Calculated properties

r²SCAN+rVV10 run on copper tin bromide Cu₂SnBr₆ (space group R3̄, No. 148) finished: formation energy per atom = -0.6 eV per atom
rev-vdW-DF2 run on Si₂O₃Br₂ (space group C2, No. 5) finished: area-normalized exfoliation energy = 7.1 meV/Å^2
r2SCAN run on distorted inverse spinel LiCuVO₄ finished: formation energy per atom = -2.0 eV per atom
r2SCAN run on cubic Rb3Sb (space group Fm-3m) finished: formation energy per atom = -0.5 eV per atom
r2SCAN run on Na₄GeO₄ (space group P4̄2₁c, No. 114) finished: formation energy per atom = -1.8 eV per atom
r²SCAN+rVV10 run on ZnPtTe₂Br₂ (space group P3m1, No. 156) finished: formation energy per atom = -0.7 eV per atom
r2SCAN run on Co2GeO4 (space group Fd-3m) finished: volumetric mass density = 5.88 g/cm^3, crystal binding energy relative to isolated atoms = 4.96 eV per atom
r²SCAN+rVV10 run on rubidium magnesium titanium oxide Rb₂MgTi₅O₁₂ (space group Imm2, No. 44) finished: magnetic moment per atom = 0.0 Bohr magnetons per atom